Compound & Symmetry & Method & Remark & Energy relative to the composition-weighted average of BaInP and BaInAs in their Pnma forms [meV/atom] \\
\hline
Ba4In4As3P & Pm & HSE06 & doubtful: it includes the strain energy of another functional's geometry & 1.377 \\